α-NaHg(001) slab, 10.7-Å-thick slab / PBE / DOS near E_F (about ±0.2 eV) 0.385 states/eV per atom
tetragonal Ti2PtAu(110) slab [No. 123], 6.0-Å-thick slab / PBEsol / DOS near E_F (about ±0.2 eV) 1.023 states/eV per atom
orthorhombic LiAuAsCl [No. 59] / PBE (remark: doubtful: the k-mesh, or the interpolation on it, may be too coarse) / DOS near E_F (about ±0.2 eV) 0.166 states/eV per atom
epsilon-Cu3Sn [No. 59] / WC / DOS near E_F (about ±0.2 eV) 0.261 states/eV per atom
vanadium(IV) oxide, (100)-oriented film, thickness ~9 Å, Se replacing the outermost O atoms / RPBE / DOS near E_F (about ±0.2 eV) 0.455 states/eV per atom / spin polarisation near the Fermi level 72.39 % / largest atomic spin magnetic moment 1.448 μ_B
Si2C [Fd-3m], (001) surface, 8.1 Å film / r²SCAN (remark: doubtful) / DOS near E_F (about ±0.2 eV) 0.282 states/eV per atom
orthorhombic ScVGe2Si2(010) slab [No. 38], 7.3-Å-thick slab / PBEsol / DOS near E_F (about ±0.2 eV) 0.787 states/eV per atom
tetragonal IrPdGe(100) slab [No. 129], 9.7-Å-thick slab / PBE / DOS near E_F (about ±0.2 eV) 0.620 states/eV per atom
LaAu2, (110)-oriented film, thickness ~8 Å, In replacing the outermost Au atoms / r²SCAN / DOS near E_F (about ±0.2 eV) 0.914 states/eV per atom
trigonal TiWC [No. 156] / PBE / DOS near E_F (about ±0.2 eV) 0.328 states/eV per atom / mean magnitude of the group velocity on the Fermi surface 2.194 10⁵ m/s / G_Hill 123.3 GPa / Young's modulus (Voigt–Reuss–Hill average) 316.2 GPa / elastic constant C11 447.6 GPa / elastic constant C12 159.6 GPa
hexagonal LaPd2Zn [No. 194] / PBEsol / DOS near E_F (about ±0.2 eV) 0.430 states/eV per atom / G_Hill 32.21 GPa / Young's modulus (Voigt–Reuss–Hill average) 86.91 GPa / elastic constant C11 152.0 GPa / elastic constant C12 88.71 GPa / elastic constant C13 67.06 GPa
monoclinic HfTiSe2Te2 [No. 6], two-dimensional (2D) nanosheet, 2 monolayers / rev-vdW-DF2 / DOS near E_F (about ±0.2 eV) 0.326 states/eV per atom
TiB [Pnma], (001) surface, 4.5 Å film / LDA / DOS near E_F (about ±0.2 eV) 1.023 states/eV per atom
cubic LaIn3(111) slab [No. 221], 10.9-Å-thick slab / PBEsol / DOS near E_F (about ±0.2 eV) 0.541 states/eV per atom
WMoSi4 [C2/m], (100) surface, 7.8 Å film / PBEsol / DOS near E_F (about ±0.2 eV) 0.525 states/eV per atom
Mo [Im-3m], (110) surface, 4.5 Å film / PW91 / DOS near E_F (about ±0.2 eV) 1.040 states/eV per atom
Mg3Au, (0001) film, about 8 Å thick, with Ag for the outermost Mg / LDA+SOC / DOS near E_F (about ±0.2 eV) 0.422 states/eV per atom
orthorhombic Hf3ZrN4 [No. 44] / PBE / DOS near E_F (about ±0.2 eV) 0.236 states/eV per atom
triiron carbide, (100)-oriented film, approximately 8 Å thick / PBE / DOS near E_F (about ±0.2 eV) 0.909 states/eV per atom / spin polarisation near the Fermi level -37.49 % / largest atomic spin magnetic moment 2.569 μ_B
AgCu2Sn [Pmn21], (100) surface, 8.9 Å film / PBEsol / DOS near E_F (about ±0.2 eV) 0.299 states/eV per atom
monoclinic TiSnS2Se2 [No. 12], two-dimensional (2D) nanosheet, 1 monolayer / PBE+rVV10L / DOS near E_F (about ±0.2 eV) 0.217 states/eV per atom
HfTa2C3 [P-3m1] / PBEsol / DOS near E_F (about ±0.2 eV) 0.265 states/eV per atom / G_Hill 228.3 GPa / Young's modulus (Voigt–Reuss–Hill average) 552.9 GPa / elastic constant C11 607.1 GPa / elastic constant C12 151.4 GPa / elastic constant C13 194.7 GPa
full-Heusler MnCo2Sb(110) slab, 6.3-Å-thick slab / r2SCAN+rVV10 / DOS near E_F (about ±0.2 eV) 0.608 states/eV per atom / spin polarisation near the Fermi level -1.04 % / largest atomic spin magnetic moment 3.829 μ_B
W3Mo2 [C2/m], (110) surface, 8.4 Å film / PBEsol / DOS near E_F (about ±0.2 eV) 0.747 states/eV per atom
tetragonal MoCrAl(110) slab [No. 107], 11.0-Å-thick slab / r²SCAN (remark: doubtful) / DOS near E_F (about ±0.2 eV) 0.755 states/eV per atom
HfN [P63/mmc] / r²SCAN / DOS near E_F (about ±0.2 eV) 0.243 states/eV per atom / mean magnitude of the group velocity on the Fermi surface 5.192 10⁵ m/s
trigonal HfNbCrN3(11-20) slab [No. 156], 7.9-Å-thick slab / PBE (remark: doubtful) / DOS near E_F (about ±0.2 eV) 0.594 states/eV per atom
orthorhombic PtSi [Pnma], (001) surface, 6.0 Å film / PW91 / DOS near E_F (about ±0.2 eV) 0.534 states/eV per atom
L11 NiCu / PBEsol (remark: doubtful) / DOS near E_F (about ±0.2 eV) 0.842 states/eV per atom / spin polarisation near the Fermi level -20.62 % / largest atomic spin magnetic moment 0.165 μ_B
Ta2MoCN2 [Amm2] / PBEsol / DOS near E_F (about ±0.2 eV) 0.181 states/eV per atom / G_Hill 184.5 GPa / Young's modulus (Voigt–Reuss–Hill average) 465.5 GPa / Poisson's ratio (Hill) 0.261 / longitudinal wave velocity of the polycrystalline aggregate 6.815 km/s / transverse wave speed c_T in a polycrystalline solid 3.873 km/s
ZrSi2 [Cmcm], (110) surface, 7.1 Å film / PBE / DOS near E_F (about ±0.2 eV) 0.404 states/eV per atom
Ru2Al3, (001) film, about 7 Å thick, with Cu for the outermost Al / PBEsol / DOS near E_F (about ±0.2 eV) 1.082 states/eV per atom